Calculated properties

r2SCAN meta-GGA predicts that Lu6WO12 in R-3 has an E_f of -3.60 eV/atom. r2SCAN meta-GGA gives Cu3Ag3P2S8 in #1 an E_f of -0.31 eV/atom. r2SCAN meta-GGA predicts that ordered Mg0.5Hg0.5O in #15 has an E_f of -1.64 eV/atom. r2SCAN meta-GGA gives Cr2BaRb2O8 in #166 an E_f of -2.36 eV/atom. r2SCAN meta-GGA gives K2Ti2O5 in C2/m an E_f of -2.91 eV/atom. r2SCAN+U predicts that Cr4OF11 in P1 has an E_f of -2.89 eV/atom. r2SCAN meta-GGA gives HfZn2O4 in #12 an E_f of -2.50 eV/atom. r2SCAN+U gives RuFeSr4O8 in #65 an E_f of -2.54 eV/atom. r2SCAN+U predicts that CoSb2O4 in #84 has an E_f of -1.45 eV/atom. r2SCAN meta-GGA predicts that pyrochlore yttrium zirconate has an E_f of -3.78 eV/atom. Measurements on Y2Zr2O7 (Fm-3m) find a formation enthalpy of -985.18 kcal/mol (298 K). r2SCAN+rVV10 predicts that LaSrO in #12 has an E_f of -2.03 eV/atom. r2SCAN meta-GGA gives CaCs2F4 in #139 an E_f of -3.49 eV/atom. r2SCAN meta-GGA gives Ga3Hf2 in #43 an E_f of -0.56 eV/atom. r2SCAN+U predicts that AgMo3O6(PO4)2 in P21/m has an E_f of -2.01 eV/atom. r2SCAN meta-GGA gives Fe2V4Si5 in #72 an E_f of -0.46 eV/atom. r2SCAN meta-GGA gives pyrite-type zinc diselenide in #205 an E_f of -0.43 eV/atom. r2SCAN meta-GGA predicts that PrB2C2 in P4/mbm has an E_f of -0.48 eV/atom. r2SCAN meta-GGA gives niobium(IV) oxide in #14 an E_f of -2.74 eV/atom. Experiment gives NbO2 (I41/a) a formation enthalpy of -796.2 kJ/mol, or -2.751 eV/atom (298 K). r2SCAN+U gives CrSO4F in #15 an E_f of -2.04 eV/atom. r2SCAN+rVV10 gives Hg3Se2S in #9 an E_f of -0.22 eV/atom. r2SCAN meta-GGA gives TeSO4 in Cc an E_f of -1.05 eV/atom. r2SCAN+U gives vanadyl selenite in #14 an E_f of -1.67 eV/atom. r2SCAN meta-GGA predicts that Ir2Ca5 in #15 has an E_f of -0.35 eV/atom. r2SCAN meta-GGA gives RuSmAsO in #129 an E_f of -2.05 eV/atom. r2SCAN meta-GGA predicts that Ir6Ca4O19 in #197 has an E_f of -1.52 eV/atom. r2SCAN+U gives MnPtAsO6 in C2/c an E_f of -1.32 eV/atom. r2SCAN meta-GGA gives sodium octafluoroprotactinate in #139 an E_f of -3.61 eV/atom. r2SCAN meta-GGA gives RuBiO4 in #15 an E_f of -1.20 eV/atom. r2SCAN+rVV10 predicts that Al2EuCl8 in #13 has an E_f of -2.13 eV/atom. r2SCAN meta-GGA predicts that MnNiP in P-62m has an E_f of -0.64 eV/atom. r2SCAN+rVV10 gives Ca2SrP2 in #164 an E_f of -1.35 eV/atom. r2SCAN meta-GGA predicts that YNi2P2 in I4/mmm has an E_f of -1.09 eV/atom.